[r2SCAN] Ag3YLa2Mg3 (Amm2): mean distance from Y to its 11 nearest neighbours = 3.323 Å